Calculated properties

Q: What does rev-vdW-DF2 give for SiCl2CH3 on the Mo/Si-terminated (110) surface of tetragonal MoSi2?
A: The shortest bond from adsorbate Si to surface Mo is 2.52 Å, the shortest bond from adsorbate Si to surface Si is 2.73 Å, the shortest bond from adsorbate Cl to surface Mo is 2.66 Å, the C-H bond length within the adsorbate is 1.10 Å, the C-Si bond length within the adsorbate is 1.88 Å and the longest Si-Cl bond length within the adsorbate is 2.35 Å.